First-principles data

At the r2SCAN meta-GGA level, rhombohedral LaAlO3 [R-3c] (remark: without LO-TO splitting) shows a top optical phonon of 767 cm⁻¹.
At the r2SCAN, Reuss's bound at 300 K level, hexagonal FeInO3 shows a Reuss bulk modulus at 300 K by r2SCAN of 180.0 GPa.
According to r2SCAN meta-GGA, the (311) face of Mg4 Na1 Sn2 [#136] has a surface energy of 0.6 J/m².
At the r2SCAN meta-GGA level, C1 Pu6 Tl2 [#225] shows a shear modulus of 36 GPa and a Young's modulus of 91 GPa.
According to Boltzmann equation in r2SCAN+rVV10, with Mg's mass set to 65.4, ordered MgTe0.5Se0.5 [#160] (temperature: 300, mass of: Mg, mass: 65.4) has a share of the lattice thermal conductivity that is tunnelling between modes at 300 K by the Boltzmann equation in r2SCAN, with one element's mass changed of 0.64 %, a share of the heat-carrying phonons' scattering that is by four-phonon collisions at 300 K by the Boltzmann equation in r2SCAN, with one element's mass changed of 15.1 %, a free path beyond which half of the heat is carried at 300 K by the Boltzmann equation in r2SCAN, with one element's mass changed of 74.4 nm, a lattice thermal conductivity along a at 300 K by the Boltzmann equation in r2SCAN, with one element's mass changed of 9.57 W/(m K), a lattice thermal conductivity along b at 300 K by the Boltzmann equation in r2SCAN, with one element's mass changed of 9.57 W/(m K) and a lattice thermal conductivity along c at 300 K by the Boltzmann equation in r2SCAN, with one element's mass changed of 7.87 W/(m K).
According to a learned potential, harmonic, on a structure that the potential relaxed and DFT didn't, Os1 Si1 Y1 [#62] has a lowest optical phonon at Γ (negative if imaginary) by a learned potential of 96 cm⁻¹, a highest phonon at Γ without the LO shift by a learned potential of 359 cm⁻¹, a lowest phonon among the waves that double the cell (negative if imaginary) by a learned potential of 54 cm⁻¹, a most imaginary phonon (negative, or 0 if there is none) by a learned potential of 0 cm⁻¹, a top of the phonon spectrum by a learned potential of 367 cm⁻¹ and a mean phonon frequency by a learned potential of 194 cm⁻¹.
At the r2SCAN meta-GGA level, KAu3In4 [C2/m] shows a shear modulus of 19 GPa and a Young's modulus of 50 GPa.
At the r2SCAN+rVV10 level, sulvanite-type Cu3VTe4 shows a volume of 25 Å³ per atom.
At the r2SCAN, with independent particles level, ThCr2Si2-type SrPd2Sb2 [#139] shows a film's extinction coefficient k at 365 nm of 1.89 and a film's refractive index n at 365 nm of 1.91.
According to HSE06 hybrid DFT, Sr2Zr7O16 [R-3] has a lattice thermal conductivity in its best direction at 300 K by the Boltzmann equation in HSE06 of 6.39 W/(m K).
According to r2SCAN meta-GGA, Sc3ReO [Cmcm] has a bulk modulus of 130 GPa.
At the r2SCAN meta-GGA level, RaAl4O7 [Pnma] shows an energy of formation of -3.3 eV per atom.
At the an optimally tuned hybrid (PBE-based) level, SrReN3 [C2/c] shows a tuned share of exact exchange at short range of 16.2 % and a spread of the Wannier function that it's tuned on of 1.92 Å².
At the Boltzmann equation in r2SCAN+rVV10 level, Ag2CdSnSe3S [Pc] (temperature: 300) shows a mean lattice thermal conductivity in r2SCAN with dispersion forces at 300 K of 0.359 W/(m K), a lattice thermal conductivity in its worst direction at 300 K by the Boltzmann equation in r2SCAN of 0.31 W/(m K), a ratio of the best direction's lattice thermal conductivity to the worst's at 300 K by the Boltzmann equation in r2SCAN of 1.37, a mean width of the phonons, as a share of their frequency, at 300 K by the Boltzmann equation in r2SCAN of 7.98 % and a share of the lattice thermal conductivity that is tunnelling between modes at 300 K by the Boltzmann equation in r2SCAN of 36.37 %.
At the HSE06 hybrid DFT level, Hf1 O4 Sn1 [#51] shows an energy of formation of -2.6 eV per atom.
According to Boltzmann equation in r2SCAN, Cu1 Hg1 I1 S1 [#33] has a share of the lattice thermal conductivity that is tunnelling between modes at 300 K by the Boltzmann equation in r2SCAN of 32.00 %, a ratio of the best direction's lattice thermal conductivity to the worst's at 300 K by the Boltzmann equation in r2SCAN of 1.42, a lattice thermal conductivity in its worst direction at 300 K by the Boltzmann equation in r2SCAN of 0.30 W/(m K), a mean width of the phonons, as a share of their frequency, at 300 K by the Boltzmann equation in r2SCAN of 6.90 % and a mean lattice thermal conductivity in r2SCAN at 300 K of 0.38 W/(m K).
According to r2SCAN meta-GGA, Cs4 Ir1 O4 [#12] has a volume of 25 Å³ per atom.
According to r2SCAN meta-GGA, the (100) face of pyrite-type PtSb2 has an ionization potential of 4.8 eV.
According to r2SCAN+rVV10, Cu2CdSnTe2Se2 [C2] has a lattice thermal conductivity in its best direction at 300 K by the Boltzmann equation in r2SCAN of 4.19 W/(m K).
At the r2SCAN with independent particles and HSE06's gap, at long wavelengths level, Se1 Si1 [#36] shows a long-wave birefringence by independent particles of 0.180 and a long-wave refractive index by independent particles of 2.78.
According to r2SCAN+U, Ba1 Ni1 O6 Sr1 W1 [#216] (remark: without scattering by spins) has a lattice thermal conductivity along a at 300 K by the Boltzmann equation in r2SCAN+U of 2.22 W/(m K), a lattice thermal conductivity along b at 300 K by the Boltzmann equation in r2SCAN+U of 2.22 W/(m K), a lattice thermal conductivity along c at 300 K by the Boltzmann equation in r2SCAN+U of 2.22 W/(m K), a lattice thermal conductivity in its best direction at 300 K by the Boltzmann equation in r2SCAN+U of 2.22 W/(m K) and a mean lattice thermal conductivity with one isotope of each element at 300 K by the Boltzmann equation in r2SCAN+U of 2.24 W/(m K).
According to r2SCAN meta-GGA, Cu1 In3 P2 S2 [#115] has a volume of 23 Å³ per atom.
At the r2SCAN meta-GGA level, Cd2 Mg1 Te3 [#44] (temperature: 300) shows a lattice thermal conductivity in its best direction at 300 K by the Boltzmann equation in r2SCAN of 5.19 W/(m K), a mean lattice thermal conductivity with one isotope of each element at 300 K by the Boltzmann equation in r2SCAN of 5.08 W/(m K), a share of the heat-carrying phonons' scattering that is by four-phonon collisions at 300 K by the Boltzmann equation in r2SCAN of 22.4 %, a free path beyond which half of the heat is carried at 300 K by the Boltzmann equation in r2SCAN of 187.8 nm, a lattice thermal conductivity along a at 300 K by the Boltzmann equation in r2SCAN of 5.19 W/(m K) and a lattice thermal conductivity along b at 300 K by the Boltzmann equation in r2SCAN of 4.79 W/(m K).
At the HSE06 hybrid DFT level, AgMg2AlS4 [I-42m] shows a computed least direct gap of 3.73 eV, a computed band gap with spin-orbit coupling of 3.51 eV, a density of 2.93 g/cm³ and an energy above competing phases of 2 meV/atom.